DFT results

TlSO3F (P21/m, monoclinic) was studied in rev-vdW-DF2, where its net magnetization equals 0.00 μB/atom.
NaCaBi (P4/nmm) was studied in r2SCAN+rVV10, where its net magnetization equals 0.00 μB/atom.
Ge5F12 (P21/c, monoclinic) was studied in r2SCAN+rVV10, where its density ρ equals 4.07 g/cm^3, its formation energy ΔEcp relative to the most competing phases equals 6 meV/atom and its cohesive energy Ec equals 4.17 eV/atom.
Within DFT-HSE06, CoAsO4 (P3121, trigonal) is found to have a ΔEf of -1.23 eV/atom.